First-principles data

HSE06-D3(BJ)//r2SCAN+rVV10 predicts that the reaction Ru(PhEt)(Et-chd) → RuC16H22(H)* (in which its Ru-C bond parts, with what it took from the surface in brackets; Ru(PhEt)(Et-chd) = (1-ethyl-1,4-cyclohexadiene)(ethylbenzene)ruthenium) on α-cristobalite SiO2(101) surface with 4.9 Si-H groups per nm² (supercell area of 1.63 nm²) (remark: r2SCAN+rVV10 missed its lab check on barriers; a lower path may exist) has a ΔE‡ (from the adsorbed state) of 1.71 eV and an apparent activation energy relative to the separated reactants of 0.89 eV.
optB88-vdW//r2SCAN+rVV10 gives the reaction O-H* + Ru(C6H6)(chd) → O-Ru(chd)(C6H6·H)* (Ru(C6H6)(chd) = (benzene)(1,3-cyclohexadiene)ruthenium) on β-Si3N4(0001) with 6.0 × 10¹⁴ cm⁻² OH and 6.0 × 10¹⁴ cm⁻² NH (supercell area of 1.50 nm²) (remark: r2SCAN+rVV10 missed its lab check on barriers; a lower path may exist; the slab has a lower form) a ΔE‡ (from the adsorbed state) of 1.41 eV and an apparent activation energy relative to the separated reactants of 0.55 eV.
r2SCAN+rVV10 predicts that the reaction O-H* + Ru(EtCp)(dmpd) → O-Ru(dmpd)* + EtCpH (Ru(EtCp)(dmpd) = (2,4-dimethylpentadienyl)(ethylcyclopentadienyl)ruthenium) on native oxide of molybdenum, modeled as amorphous MoO3 with 4.1 OH per nm² (supercell area of 1.46 nm²) (remark: this method missed its lab check on barriers; a spin crossing wasn't calculated; an approximate top, which may be no true saddle; an electron probably moves on adsorption; its electronic state is in doubt; one patch of a glass that a learned potential made; the adsorbed molecule is an ion; the path was followed in a higher electronic state) has a ΔE‡ (from the adsorbed state) of 1.54 eV.
rev-vdW-DF2//r2SCAN+rVV10 predicts that the reaction Ta(NtBu)(NMe2)3 → Ta(NtBu)(NMe2)2* + NMe2* (Ta(NtBu)(NMe2)3 = (tert-butylimido)tris(dimethylamido)tantalum) at a full inhibitor layer of aniline (bound by aniline → C6H6N* + ½ H2; 2.6 per nm²), less one molecule per cell, on clean Mo(110) surface (supercell area of 1.54 nm²) (remark: not checked against measurements; from a constrained structure, not a true saddle; its electronic state is in doubt) has a ΔE‡ (from the adsorbed state) of 0.59 eV.
optB88-vdW//r2SCAN+rVV10 gives the reaction Ru(dmpd)* + H2 → RuH(dmpd)* + H* (with that H on an atom that held the fragment) on hydroxylated monoclinic ZrO2(-111), with 4.5 bridging OH per nm², carrying the product of O-H* + Ru(dmpd)2 → O-Ru(dmpd)* + Hdmpd (1.33 nm² cell) (remark: not checked against measurements; includes a rearrangement of the surface; the precursor's own reaction is doubtful) a ΔE‡ (from the adsorbed state) of 0.76 eV.
HSE06-D3(BJ)//r2SCAN+rVV10 predicts that the reaction Ge-H* + MoOCl4 → Ge-MoOCl3* + HCl on germanium (100) surface, 2×1 dimer reconstruction, with one hydrogen atom on each dimer atom (supercell area of 1.28 nm²) (remark: r2SCAN+rVV10 missed its lab check on barriers; an electron probably moves on adsorption; its electronic state is in doubt; the path was followed in a higher electronic state) has a ΔE‡ (from the adsorbed state) of 0.92 eV.
ωB97M-V//r2SCAN+rVV10 predicts that the reaction C5H13O3Si* + H2O → C5H14O3Si + OH* at a full inhibitor layer of trimethoxy(propyl)silane (bound by Si(nPr)(OMe)3 + H* → SiC5H13O2* + CH4O; 2.0 per nm²) on amorphous WO3 surface bearing 4.1 OH groups per square nanometer, a model of the native oxide on W metal (supercell area of 1.46 nm²) (remark: r2SCAN+rVV10 missed its lab check on layers' densities and losses; a higher saddle may lie on the way; one patch of a glass that a learned potential made) has a ΔE‡ (from the adsorbed state) of 1.60 eV and an apparent activation energy relative to the separated reactants of 1.28 eV.
rev-vdW-DF2//r2SCAN+rVV10 predicts that the reaction aniline → NHPh* + H* (by N-H scission, on the surface's metal atoms) on distorted bare cubic TaN(100) surface (supercell area of 1.54 nm²) (remark: r2SCAN+rVV10 missed its lab check on barriers; a structure isn't fully relaxed; its electronic state is in doubt; the ideal slab's distortion is peculiar to this cell) has a ΔE‡ (from the adsorbed state) of 1.48 eV and an apparent activation energy relative to the separated reactants of -0.64 eV.
rev-vdW-DF2//r2SCAN+rVV10 predicts that the reaction Ru(cymene)(chd) → Ru(cymene)* + chd (Ru(cymene)(chd) = (1,3-cyclohexadiene)(p-cymene)ruthenium) on amorphous Ta2O5 surface with an OH density of 4.7 nm⁻² (supercell area of 1.27 nm²) (remark: r2SCAN+rVV10 missed its lab check on barriers; a lower path may exist; one patch of a glass that a learned potential made; the slab has a lower form) has a ΔE‡ (from the adsorbed state) of 2.39 eV and an apparent activation energy relative to the separated reactants of 1.19 eV.
optB88-vdW//r2SCAN+rVV10 predicts that the reaction ZrCp(NMe2)3 → Zr(C5H5)(NMe2)2* + NMe2* (ZrCp(NMe2)3 = (cyclopentadienyl)tris(dimethylamido)zirconium) at a full inhibitor layer of aniline (bound by aniline → C6H6N* + ½ H2; 4.5 per nm²) on bare TiN(100) (1.78 nm² cell) (remark: not checked against measurements; from a constrained structure, not a true saddle; its electronic state is in doubt; the inhibitors move aside, over an unknown barrier) has a ΔE‡ (from the adsorbed state) of 4.87 eV.
rev-vdW-DF2//r2SCAN+rVV10 gives the reaction HfCp2Me2 → Hf(C5H5)2Me* + Me* (HfCp2Me2 = bis(cyclopentadienyl)dimethylhafnium) on clean Cu(111) surface (supercell area of 0.88 nm²) (remark: r2SCAN+rVV10 missed its lab check on barriers; an approximate top, which may be no true saddle; an unconfirmed saddle) a ΔE‡ (from the adsorbed state) of 0.71 eV and an apparent activation energy relative to the separated reactants of 0.02 eV.
optB88-vdW//r2SCAN+rVV10 gives the reaction Mo(NMe2)3* + H2 → MoH(NMe2)2* + HNMe2 on AlN(0001), with NH2 on three in four of the top Al atoms and NH3 on the rest, carrying the product of N-H* + Mo(NMe2)4 → N-Mo(NMe2)3* + HNMe2 (1.00 nm² cell) (remark: not checked against measurements; its electronic state is in doubt; the polar slab has an unscreened field; the precursor's own reaction is doubtful; the reference surface relaxed to a lower form) a ΔE‡ (from the adsorbed state) of 1.31 eV, an apparent activation energy relative to the separated reactants of 1.18 eV and an energy of the separated products relative to the separated reactants of 0.20 eV.
ωB97M-V//r2SCAN+rVV10 predicts that the reaction O-H* + Ru(dmbd)(CO)3 → O-Ru(CO)3(dmbd·H)* (Ru(dmbd)(CO)3 = tricarbonyl(2,3-dimethylbutadiene)ruthenium) on m-HfO2(-111) with surface hydroxyls present as bridging OH (2.3 nm⁻²) and terminal OH (2.3 nm⁻²) (supercell area of 1.31 nm²) (remark: r2SCAN+rVV10 missed its lab check on barriers; a lower path may exist) has a ΔE‡ (from the adsorbed state) of 1.84 eV and an apparent activation energy relative to the separated reactants of 0.73 eV.
RPBE//r2SCAN+rVV10 gives the reaction hexyne → C6H9* + H* (by C-H scission; hexyne = 3-hexyne) on disordered RuO2 layer on Ru(0001), with 3.8 OH per nm² (a model of ruthenium's native oxide) (supercell area of 1.57 nm²) (remark: r2SCAN+rVV10 missed its lab check on barriers; its electronic state is in doubt; one patch of a glass that a learned potential made) a ΔE‡ (from the adsorbed state) of 0.97 eV and an apparent activation energy relative to the separated reactants of 1.66 eV.
optB88-vdW//r2SCAN+rVV10 predicts that the reaction [C4H10O3Si]H* + RuO4 → [C4H10O3Si]ORuO2(OH)* at a full inhibitor layer of butyltrihydroxysilane (bound by Si(nBu)(OH)3 → SiC4H11O3* + ½ H2; 5.1 per nm²) on clean Ru(0001) surface (supercell area of 1.57 nm²) (remark: not checked against measurements; the adsorbed precursor is ionized, so this holds only at about one per cell) has a ΔE‡ (from the adsorbed state) of 1.48 eV.
optB88-vdW//r2SCAN+rVV10 predicts that the reaction O-H* + AsH3 → O-AsH2* + H2 (with that O pulled off the surface in the product's settled form, so that the unit has no bond to the surface) on amorphous Al2O3 surface with an OH density of 7.2 nm⁻² (supercell area of 1.11 nm²) (remark: r2SCAN+rVV10 missed its lab check on barriers; a lower path may exist; one patch of a glass that a learned potential made; the slab has a lower form) has a ΔE‡ (from the adsorbed state) of 1.82 eV and an apparent activation energy relative to the separated reactants of 1.39 eV.
optB88-vdW//r2SCAN+rVV10 gives the reaction Ru(acac)2(CO)2 → Ru(acac)2(CO)* + CO* (Ru(acac)2(CO)2 = bis(acetylacetonato)dicarbonylruthenium) on clean Co(0001) surface (supercell area of 1.47 nm²) (remark: r2SCAN+rVV10 missed its lab check on barriers; crowded by its periodic images; the adsorbed molecule has a nearly broken bond) a ΔE‡ (from the adsorbed state) of 0.57 eV.
optB88-vdW//r2SCAN+rVV10 gives the reaction O-H* + HfCp(NMe2)3 → O-Hf(NMe2)3* + CpH (HfCp(NMe2)3 = (cyclopentadienyl)tris(dimethylamido)hafnium) on Si(100)-(2×1) surface with one OH and one H per dimer and all OH groups aligned on one side of the row (supercell area of 1.18 nm²) (remark: r2SCAN+rVV10 missed its lab check on barriers; a higher saddle may lie on the way; a lower path may exist) a ΔE‡ (from the adsorbed state) of 0.93 eV and an apparent activation energy relative to the separated reactants of -0.21 eV.
rev-vdW-DF2//r2SCAN+rVV10 gives the reaction Ru(C5H5)(CO)2* + H2 → RuH(C5H5)(CO)2* + H* (with that H on an atom that held the fragment) on a-TiO2 (4.1 OH nm⁻²) holding the O-Ru(C5H5)(CO)2* left by the reaction of dicarbonyl(cyclopentadienyl)ethylruthenium with O-H*, which releases C2H6 (supercell area of 1.46 nm²) (remark: not checked against measurements; one patch of a glass that a learned potential made) a ΔE‡ (from the adsorbed state) of 1.29 eV and an apparent activation energy relative to the separated reactants of 1.21 eV.
optB88-vdW//r2SCAN+rVV10 gives the reaction Mo(cht)(CO)2* + H2 → Mo(cht)(CO)(H2)* + CO on Cu2O(100) with 5.6 bridging OH per nm² (a model of copper's native oxide), carrying the product of Mo(cht)(CO)3 → Mo(cht)(CO)2* + CO (supercell area of 1.43 nm²) (remark: not checked against measurements; an unconfirmed saddle; the adsorbed and transition states count from slightly different forms of the surface) a ΔE‡ (from the adsorbed state) of 1.29 eV.
r2SCAN+rVV10 predicts that the reaction MoOF4 → MoOF4* (between the inhibitors) at a full inhibitor layer of butanethiol (bound by BuSH → C4H9S* + ½ H2; 6.1 per nm²), less one molecule per cell, on bare W(110) (1.48 nm² cell) (remark: not checked against measurements; the adsorbed precursor is ionized, so this holds only at about one per cell; the reference layer relaxed to a lower form; the top may be a constrained point on the way into the layer) has a ΔE‡ (from the adsorbed state) of 0.19 eV.
r2SCAN+rVV10 predicts that the reaction MoO2Cl2 → MoOCl2(H)* + O* (in which the surface's Si-Ge bond parts, with what it took from the surface in brackets, with further changes of bonds) on Si0.5Ge0.5(100) carrying OH on the Si and H on the Ge of each dimer, alternately on either side of the row (supercell area of 1.22 nm²) (remark: this method missed its lab check on barriers; a lower, reacted state exists; one random arrangement of the alloy) has a ΔE‡ (from the adsorbed state) of 0.95 eV.
optB88-vdW//r2SCAN+rVV10 gives the reaction Mo(NtBu)2(NMe2)* + H2 → MoH(NtBu)(NHtBu)(NMe2)* on wurtzite CoO(0001) with 5.7 bridging OH per nm² (a model of cobalt's native oxide), carrying the product of O-H* + Mo(NtBu)2(NMe2)2 → O-Mo(NtBu)2(NMe2)* + HNMe2 (1.40 nm² cell) (remark: not checked against measurements; the reference surface relaxed to a lower form; this method nearly closes the oxide's gap) a ΔE‡ (from the adsorbed state) of 1.16 eV, an apparent activation energy relative to the separated reactants of 1.07 eV and a ΔEr for forming the adsorbed products from the non-interacting reactants of -0.16 eV.